Computed values

According to r2SCAN meta-GGA, a defect pair of a missing C atom and Si-site vanadium in 4H-silicon carbide (in the hh configuration (C on h, Si on h), M = 1 μB (q = +2) and 2 μB (q = +1), metastable structure at q = +2) (remark: one charge would lose its carrier to a band; such barriers missed their lab check, and real ones can be far lower) has a height of the crossing point above the initial-state minimum in the configuration coordinate diagram, hole capture at q = +1 of 0.18 eV and a Marcus hole-capture barrier, q = +1 of 0.18 eV.